| Formula | Space group | Case | Functional | 3rd-order/2nd-order force ratio in percent for thermal displacements with classical statistics | 100 × τ_4ph⁻¹/τ_total⁻¹ for heat-carrying modes | Percentage of κ_lat carried by phonon coherences |
|---|---|---|---|---|---|---|
| GeO₂ | I4̄2d, no. 122 | T = 300 K | DFT-r2SCAN | 15 | 41 | 2 |